Simulation summary

GaAl3P4 in P-43m, F dopant on a P site, atomically ordered alloy / DD-RSH-CAM (remark: a charge may not be stable; a further charge may be stable) / minimum stable charge state: -2 e